{"formula": "wurtz-kesterite Li₂ZnGeSe₄", "xc": "r²SCAN", "Bader charge on Se [e]": -0.92}
{"formula": "LiAsSe₂", "sg": "Pca2₁", "xc": "r²SCAN", "Bader charge on Se [e]": -0.73}